Simulation summary

r2SCAN+rVV10 gives Nb0.52Ti0.48O2.26 glass (remark: a learned potential made the glass) a density of 4.234 g/cm³, a Young's modulus of 89.4 GPa, a mean coordination of the cations of 5.61, a mean bond length of 1.946 Å and a formation energy of -3.04 eV/atom. r2SCAN with HSE06's shift predicts that Ta0.54Ti0.36Hf0.1O2.27 glass (remark: a learned potential made the glass) has a calculated Tauc gap of 4.39 eV and a refractive index at 633 nm of 2.204. r2SCAN with HSE06's shift predicts that Ti0.71La0.18Nb0.11O1.965 glass (remark: a learned potential made the glass) has a calculated Tauc gap of 4.13 eV and a refractive index at 633 nm of 2.319. r2SCAN with HSE06's shift gives Ge0.29Sb0.22Te0.49 glass (remark: a learned potential made the glass; this method failed a lab check: Tauc gap, between like materials) a calculated Tauc gap of 0.454 eV. r2SCAN meta-GGA predicts that Si0.49B0.21Sr0.15Ti0.15O1.745 glass (remark: a learned potential made the glass) has a static dielectric constant of 6.98. r2SCAN+rVV10 predicts that amorphous In56Zn36Ge8 oxide (remark: a learned potential made the glass) has a density of 6.332 g/cm³, a Young's modulus of 103 GPa, a mean coordination of the cations of 5.05, a mean bond length of 2.080 Å and a formation energy of -1.71 eV/atom. r2SCAN with HSE06's shift predicts that Sn0.38In0.32Si0.3O1.84 glass (remark: a learned potential made the glass) has a calculated Tauc gap of 2.96 eV and a refractive index at 633 nm of 1.885. r2SCAN+rVV10 gives As0.3Te0.59Se0.11 glass (remark: a learned potential made the glass) a density of 5.353 g/cm³, a Young's modulus of 18.9 GPa, a mean coordination of 2.37, a mean bond length of 2.656 Å and a formation energy of 0.0928 eV/atom. r2SCAN meta-GGA gives Si0.58Al0.36P0.06O1.85 glass (remark: a learned potential made the glass) a static dielectric constant of 4.62. r2SCAN+rVV10 gives Ge0.21Sb0.06Se0.73 glass (remark: a learned potential made the glass) a density of 4.324 g/cm³, a Young's modulus of 14.3 GPa, a mean coordination of 2.49, a mean bond length of 2.416 Å and a formation energy of -0.139 eV/atom. r2SCAN with HSE06's shift gives amorphous Sb40Te45S15 (remark: a learned potential made the glass) a refractive index at 1550 nm of 4.734. r2SCAN+rVV10 gives AlHfOxNy glass (Al:Hf = 56:44, O:N = 60:40) (remark: a learned potential made the glass) a density of 6.644 g/cm³, a Young's modulus of 174 GPa, a mean coordination of the cations of 5.01, a mean bond length of 1.993 Å and a formation energy of -2.61 eV/atom. r2SCAN with HSE06's shift gives La0.65Al0.35O1.5 glass (remark: a learned potential made the glass) a calculated Tauc gap of 5.34 eV and a refractive index at 633 nm of 1.949. r2SCAN with HSE06's shift gives Zr0.67Ti0.25Ta0.08O2.04 glass (remark: a learned potential made the glass) a calculated Tauc gap of 4.34 eV and a refractive index at 633 nm of 2.264. r2SCAN with HSE06's shift gives Ge0.41Sb0.28Te0.15Se0.16 glass (remark: a learned potential made the glass; this method failed a lab check: Tauc gap, between like materials) a calculated Tauc gap of 0.433 eV. r2SCAN+rVV10 predicts that amorphous B51C49 at 1.772 g/cm³ (remark: a learned potential made the glass) has a Young's modulus of 168 GPa, a mean coordination of 3.68, a mean bond length of 1.605 Å, a formation energy of 0.413 eV/atom and a pressure of -3.2 GPa.